DFT results

We ran r2SCAN+rVV10 on monoclinic KZn2Cl5 (#11) and found that its electron effective mass is 0.46 m_e.
We ran DFT (r2SCAN) on orthorhombic HfVCo (#74) and found that its interband ε2 (3 eV) is 19 and its interband ε2 (5 eV) is 9.2.